{"compound": "glassy InGaZnO4", "system": "In atom (with a share of the trapped electrons; neighbours O at 2.18, 2.19, 2.22, 2.25 and 2.48 Å; nearest metal In at 2.94 Å; 2.75 Å from the defect) at interstitial H (charge -1; as a hydroxyl; nearest metals Zn at 2.3 Å, Ga at 2.4 Å, Zn at 2.6 Å, Ga at 2.7 Å and Zn at 2.7 Å)", "method": "LAK ΔSCF on r2SCAN geometries", "remark": "not checked against measurements; a learned potential made the glass; the structure isn't a minimum in HSE06; it may ionize in a larger cell; metals trap two of the electrons, and in HSE06 such forms are almost never as stable as charge +1; includes a lasting rearrangement of the glass; without the cell's charged background, about 0.2 eV higher per unit of positive charge", "In 3d XPS binding energy shift vs. the mean over In atoms in the defect-free film [eV]": -0.62}